First-principles data

crystal, symmetry, case, observed, theory, remark, result
W3S2Se4, P3m1, -, -, r²SCAN+rVV10, -, density 8.670 g/cm³; mean distance to the nearest neighbour 2.487 Å; lattice constant a 3.278 Å; lattice constant c 19.18 Å; mean distance from the W site to its 6 nearest neighbours 2.503 Å
CaCdC2N4, R-3m, 1 + 1 superlattice, -, DFT (r2SCAN), -, density 3.469 g/cm³; mean distance to the nearest neighbour 1.527 Å; lattice constant a 3.623 Å; lattice constant c 29.38 Å; mean distance from Cd to its 6 nearest neighbours 2.401 Å; mean distance from Ca to its 6 nearest neighbours 2.441 Å
tetragonal YLuAgO₂, I4mm, -, -, DFT (r2SCAN), -, density 7.649 g/cm³; mean distance to the nearest neighbour 2.416 Å; mean distance from Y to its 4 nearest neighbours 2.227 Å; mean distance from Lu to its 4 nearest neighbours 2.188 Å
tetragonal CsSnBr₃, I4/mcm, -, -, hybrid DFT (HSE06), -, density 4.104 g/cm³; mean distance to the nearest neighbour 3.118 Å; lattice constant a 8.206 Å; lattice constant c 11.81 Å; mean distance from the Sn site to its 6 nearest neighbours 2.949 Å
monoclinic Au₅Sn, C2, -, "Au5Sn (ζ', R32): density = 16300 kg/m³", DFT (r2SCAN), -, density 16.60 g/cm³; mean distance to the nearest neighbour 2.914 Å; lattice constant a 8.946 Å; lattice constant b 5.135 Å; lattice constant c 5.705 Å; β of the conventional cell 122.6 °
orthorhombic MnSiO₃, Pmma, -, MnSiO3 (P-1): density = 3.58 g/cm³, r²SCAN+rVV10, not the ground state, density 3.709 g/cm³; mean distance to the nearest neighbour 1.709 Å; lattice constant a 8.947 Å; lattice constant b 2.912 Å; lattice constant c 4.503 Å; mean distance from the Mn site to its 4 nearest neighbours 2.034 Å
monoclinic B₃AlN₃As, Pm, -, -, DFT (r2SCAN), -, density 3.650 g/cm³; mean distance to the nearest neighbour 1.609 Å; lattice constant a 5.026 Å; lattice constant b 2.679 Å; lattice constant c 6.132 Å; β of the conventional cell 103.7 °
Cu2Rh3Al5, P4/mmm, -, -, DFT (r2SCAN), -, density 7.232 g/cm³; mean distance to the nearest neighbour 2.569 Å; lattice constant a 2.959 Å; lattice constant c 14.97 Å; mean distance from the Cu site to its 8 nearest neighbours 2.565 Å
orthorhombic ordered SrNiSi₀.₅Ge₂.₅, Amm2, -, -, DFT (r2SCAN), -, density 6.086 g/cm³; mean distance to the nearest neighbour 2.526 Å; lattice constant a 6.148 Å; lattice constant b 6.151 Å; lattice constant c 9.870 Å; mean distance from Si to its 4 nearest neighbours 2.566 Å
monoclinic Au₂ZnSiSe₂S₂, C2, -, -, DFT (PBEsol), -, density 6.861 g/cm³; mean distance to the nearest neighbour 2.295 Å; lattice constant a 7.945 Å; lattice constant b 10.87 Å; lattice constant c 5.404 Å; β of the conventional cell 132.6 °
NbTi3CN3, P3m1, -, -, DFT (r2SCAN), -, density 5.866 g/cm³; mean distance to the nearest neighbour 2.167 Å; lattice constant a 2.939 Å; lattice constant c 11.00 Å; mean distance from the Ti site to its 6 nearest neighbours 2.171 Å
trigonal HfZrTiMnAl₃, P3m1, -, -, DFT (r2SCAN), doubtful, density 6.156 g/cm³; mean distance to the nearest neighbour 2.682 Å; lattice constant a 5.237 Å; lattice constant c 5.150 Å; mean distance from Hf to its 15 nearest neighbours 3.107 Å; mean distance from Zr to its 15 nearest neighbours 3.107 Å
tetragonal ScNbGa, P4/nmm, -, -, DFT (r2SCAN), -, density 5.935 g/cm³; mean distance to the nearest neighbour 2.806 Å; lattice constant a 3.918 Å; lattice constant c 7.568 Å; mean distance from the Ga site to its 9 nearest neighbours 2.836 Å
monoclinic ordered Pb₂HgS₁.₅Se₁.₅, C2/m, -, -, DFT (r2SCAN), -, density 8.272 g/cm³; mean distance to the nearest neighbour 2.849 Å; lattice constant a 7.350 Å; lattice constant b 12.45 Å; lattice constant c 7.346 Å; β of the conventional cell 111.1 °
cubic LiHfIrSi, F4̄3m, -, -, DFT (r2SCAN), -, density 11.64 g/cm³; mean distance to the nearest neighbour 2.659 Å; lattice constant a 6.141 Å; mean distance from the Si site to its 8 nearest neighbours 2.659 Å
CaAuCd3, I4mm, -, -, DFT (r2SCAN), -, density 7.968 g/cm³; mean distance to the nearest neighbour 2.866 Å; lattice constant a 4.221 Å; lattice constant c 13.43 Å; mean distance from the Cd site to its first shell of neighbours 2.936 Å
hexagonal CuZnIn₂, P6₃/mmc, -, -, DFT (r2SCAN), -, density 7.529 g/cm³; mean distance to the nearest neighbour 2.697 Å; lattice constant a 4.282 Å; lattice constant c 9.963 Å; mean distance from the Cu site to its 11 nearest neighbours 2.891 Å
hexagonal SnS, P6₃mc, -, "SnS (herzenbergite, Pnma): density = 5.2 g/cm³ (from X-ray cell)", r²SCAN+rVV10, -, density 4.773 g/cm³; mean distance to the nearest neighbour 2.607 Å; lattice constant a 3.910 Å; lattice constant c 15.84 Å; mean distance from the S site to its 3 nearest neighbours 2.607 Å
monoclinic NaLiScMnSe₄, P2/m, -, -, DFT (r2SCAN), -, density 4.350 g/cm³; mean distance to the nearest neighbour 2.704 Å; lattice constant a 6.615 Å; lattice constant b 3.852 Å; lattice constant c 7.036 Å; β of the conventional cell 108.4 °
SrBa3S4, Cmmm, -, -, DFT (r2SCAN), -, density 4.104 g/cm³; mean distance to the nearest neighbour 3.138 Å; lattice constant a 8.961 Å; lattice constant b 12.66 Å; lattice constant c 4.477 Å; mean distance from the Ba site to its 6 nearest neighbours 3.186 Å
monoclinic LaNbS₄, P2/c, -, -, DFT (r2SCAN), -, density 4.209 g/cm³; mean distance to the nearest neighbour 2.479 Å; lattice constant a 6.447 Å; lattice constant b 6.772 Å; lattice constant c 6.691 Å; β of the conventional cell 103.4 °
rhombohedral CaHg₄S₃Te₂, R3m, -, -, DFT (r2SCAN), -, density 6.433 g/cm³; mean distance to the nearest neighbour 2.659 Å; lattice constant a 4.383 Å; lattice constant c 55.57 Å; mean distance from the Ca site to its 4 nearest neighbours 2.983 Å
tetragonal Y₂Sc₂Sn₂N, I4/mmm, -, -, DFT (r2SCAN), -, density 5.532 g/cm³; mean distance to the nearest neighbour 2.562 Å; lattice constant a 4.440 Å; lattice constant c 15.81 Å; mean distance from the Sn site to its 9 nearest neighbours 3.139 Å
tetragonal Nb₃ZrTi₂N₆, P4/mmm, -, -, DFT (r2SCAN), -, density 7.179 g/cm³; mean distance to the nearest neighbour 2.138 Å; lattice constant a 3.114 Å; lattice constant c 13.12 Å; mean distance from the Nb site to its 6 nearest neighbours 2.197 Å
orthorhombic NiSc, Cmcm, -, -, DFT (PBEsol), -, density 5.410 g/cm³; mean distance to the nearest neighbour 2.559 Å; lattice constant a 3.320 Å; lattice constant b 9.321 Å; lattice constant c 4.112 Å; mean distance from the Sc site to its 7 nearest neighbours 2.673 Å
monoclinic NbWVC₃, Cm, -, -, DFT (r2SCAN), -, density 9.615 g/cm³; mean distance to the nearest neighbour 2.136 Å; lattice constant a 7.501 Å; lattice constant b 2.938 Å; lattice constant c 5.855 Å; β of the conventional cell 103.2 °
monoclinic ordered Ba₀.₅Sr₀.₅ScTe₃, Cm, -, -, DFT (PBEsol), -, density 5.035 g/cm³; mean distance to the nearest neighbour 2.916 Å; lattice constant a 15.28 Å; lattice constant b 5.786 Å; lattice constant c 8.279 Å; β of the conventional cell 103.2 °
tetragonal Ca₂LaGaN, P4/mmm, -, -, DFT (r2SCAN), -, density 4.223 g/cm³; mean distance to the nearest neighbour 2.648 Å; lattice constant a 4.854 Å; lattice constant c 5.054 Å; mean distance from the Ga site to its 12 nearest neighbours 3.480 Å
Mg3La3AlGa2Si3, C2, -, -, DFT (r2SCAN), -, density 4.328 g/cm³; mean distance to the nearest neighbour 2.775 Å; lattice constant a 9.072 Å; lattice constant b 11.12 Å; lattice constant c 5.840 Å; β of the conventional cell 105.3 °
As2Te5, Fdd2, -, -, DFT (PBEsol), -, density 5.037 g/cm³; mean distance to the nearest neighbour 2.650 Å; lattice constant a 11.63 Å; lattice constant b 25.54 Å; lattice constant c 6.993 Å
orthorhombic HfZr₂VN₄, Pmmm, -, -, DFT (r2SCAN), -, density 8.499 g/cm³; mean distance to the nearest neighbour 2.235 Å; lattice constant a 3.206 Å; lattice constant b 4.499 Å; lattice constant c 6.338 Å; mean distance from the V site to its 6 nearest neighbours 2.260 Å
monoclinic Ca₃Sn₂PbSe₆, C2/m, -, -, DFT (r2SCAN), -, density 5.284 g/cm³; mean distance to the nearest neighbour 2.987 Å; lattice constant a 13.45 Å; lattice constant b 6.009 Å; lattice constant c 8.512 Å; β of the conventional cell 108.4 °